Calculated properties

crystal	system	method	remark	bond length O-Mo [Å]	bond length O-Ti (to the surface) [Å]	height above the adsorbate-free surface's top heavy atom [Å]
hydroxylated anatase TiO2(001), with 4.7 terminal OH per nm²	O atom (bonded to Mo, and to Ti of the surface) of intact adsorbed MoO2Cl2, coverage 0.78 per nm²	r2SCAN+rVV10	the real surface's full reconstruction is left out	1.75	2.19	0.5